Calculated properties

optB88-vdW//rev-vdW-DF2 run on MoH2Cp2 adsorbed on Si-terminated tetragonal MoSi2(112) precovered with 6.1 Cl per nm², slab area 1.65 × 10⁻¹⁴ cm² per cell (remark: the same calculation in rev-vdW-DF2 missed its lab check on clean surfaces; the surface itself rearranges; includes a transfer of charge that depends on the cell, and is probably overstated; an adsorbed state may be short-lived; the search may have missed a lower arrangement of the layer; may include a further rebuilding of the surface; it binds differently on the clean surface) finished: adsorption energy penalty vs. the clean surface (positive = weaker binding) = 0.31 eV